rubidium magnesium zinc arsenide RbMg2Zn2As3 in No. 166; r2SCAN; formation energy -0.63 eV per atom